DFT results

hydroxylated m-HfO2(-111) with 2.3 terminal OH, 2.3 bridging OH and 2.3 H2O per nm², surface Hf atom (bonded to 6 O; 2.3 Å below the adsorbate-free surface's top heavy atom) beside intact adsorbed Hf(NMe2)4, coverage 0.76 per nm² | PBEsol ΔSCF on r2SCAN+rVV10 geometries (remark: its lab check passed, but had no case like this; its calibration, in a metal, may not carry over; at best metastable, as a reacted form is lower; a bond of the surface opens; less sure for a transition metal in a compound) | E_B(Hf 4f7/2) (adsorbate-free surface E_vac = 0, calibrated to one experimental line): 20.56 eV